Calculated properties

formula	space group	functional	remark	result
Sn5Te6	R-3m	Boltzmann equation in the hybrid HSE06+D3	without scattering by electrons; metallic, and in good metals electrons carry most of the heat; the lattice part leaves out scattering by electrons, so may be too high	electronic thermal conductivity by Wiedemann Franz at 300 K (r2SCAN) 6.70 W/(m K); mean lattice thermal conductivity in HSE06 at 300 K 2.6 W/(m K)
AlHf2N MAX phase	-	Boltzmann equation in the hybrid HSE06	without scattering by electrons; metallic, and in good metals electrons carry most of the heat; the lattice part leaves out scattering by electrons, so may be too high	electronic thermal conductivity by Wiedemann Franz at 300 K (r2SCAN) 40.00 W/(m K); ratio of the best direction's lattice thermal conductivity to the worst's at 300 K by the Boltzmann equation in HSE06 1.97; lattice thermal conductivity in its worst direction at 300 K by the Boltzmann equation in HSE06 16.67 W/(m K); mean lattice thermal conductivity at 300 K by the Boltzmann equation in HSE06 27.49 W/(m K); mean lattice thermal conductivity in HSE06 at 300 K in grains of 50 nm 10.3 W/(m K)
GaY2P	Cmcm	DFT-r2SCAN	without scattering by electrons; metallic, and in good metals electrons carry most of the heat; the lattice part leaves out scattering by electrons, so may be too high	electronic thermal conductivity by Wiedemann Franz at 300 K 19.00 W/(m K); lattice thermal conductivity along a at 300 K by the Boltzmann equation in r2SCAN 10.93 W/(m K); lattice thermal conductivity along b at 300 K by the Boltzmann equation in r2SCAN 4.44 W/(m K); lattice thermal conductivity along c at 300 K by the Boltzmann equation in r2SCAN 12.83 W/(m K); mean lattice thermal conductivity with one isotope of each element at 300 K by the Boltzmann equation in r2SCAN 9.48 W/(m K); lattice thermal conductivity in its best direction at 300 K by the Boltzmann equation in r2SCAN 12.83 W/(m K)
La2GaP	Cmcm	Boltzmann equation in r2SCAN	without scattering by electrons; metallic, and in good metals electrons carry most of the heat; the lattice part leaves out scattering by electrons, so may be too high	electronic thermal conductivity by Wiedemann Franz at 300 K (r2SCAN) 8.30 W/(m K); ratio of the best direction's lattice thermal conductivity to the worst's at 300 K by the Boltzmann equation in r2SCAN 2.40; lattice thermal conductivity in its worst direction at 300 K by the Boltzmann equation in r2SCAN 2.33 W/(m K); mean lattice thermal conductivity in r2SCAN at 300 K 4.2 W/(m K)
Sc2SiTe	R-3m	DFT-r2SCAN	without scattering by electrons; metallic, and in good metals electrons carry most of the heat; the lattice part leaves out scattering by electrons, so may be too high	electronic thermal conductivity by Wiedemann Franz at 300 K 34.00 W/(m K); lattice thermal conductivity along a at 300 K by the Boltzmann equation in r2SCAN 9.04 W/(m K); lattice thermal conductivity along b at 300 K by the Boltzmann equation in r2SCAN 9.04 W/(m K); lattice thermal conductivity along c at 300 K by the Boltzmann equation in r2SCAN 8.75 W/(m K); mean lattice thermal conductivity with one isotope of each element at 300 K by the Boltzmann equation in r2SCAN 9.32 W/(m K); lattice thermal conductivity in its best direction at 300 K by the Boltzmann equation in r2SCAN 9.04 W/(m K)
Sc2SiS	Cmcm	Boltzmann equation in the hybrid HSE06	without scattering by electrons; metallic, and in good metals electrons carry most of the heat; the lattice part leaves out scattering by electrons, so may be too high	electronic thermal conductivity by Wiedemann Franz at 300 K (r2SCAN) 19.00 W/(m K); ratio of the best direction's lattice thermal conductivity to the worst's at 300 K by the Boltzmann equation in HSE06 2.39; lattice thermal conductivity in its worst direction at 300 K by the Boltzmann equation in HSE06 8.94 W/(m K); mean lattice thermal conductivity in HSE06 at 300 K 16.61 W/(m K)